First-principles data

Crystal  Space group  Case  Method  Result
MgZnSn2As4  I-4  (101) surface, ending in half a plane of As over Zn, As and Sn, from the bulk band edges  r2SCAN+rVV10  ionization potential 4.91 eV
Ta$_{2}$NiP  P2$_{1}$/m  (10$\bar{1}$) surface, top layer P, then Ta  r²SCAN  outward displacement of the outermost P atoms relative to the slab centre 0.02 Å
Pd$_{2}$Al  Pnma  (100) surface, top layer Pd, then Pd  r²SCAN  mean tensile surface stress (τ$_{11}$ + τ$_{22}$)/2 0.8 N/m
Sc$_{2}$PdAg  P4/mmm  (001) surface, top layer Ag, then Sc  r²SCAN  work function Φ 4.07 eV